We ran PBEsol on SnSi3C4 (P-43m) (under uniaxial strain of -1.6% in the [111] direction) and found that its mean atomic volume is 11.6 Å3/atom.
When YSc4N5 (yttrium scandium nitride) (R-3m) is calculated with PBEsol, the mean atomic volume is 11.8 Å3/atom.
When AuCuPtSn intermetallic (F-43m) is calculated with PBE, the mean atomic volume is 16.9 Å3/atom.
We ran revPBE on PtNi4Si10 (platinum nickel silicide) (R-3m) and found that its mean atomic volume is 14.4 Å3/atom.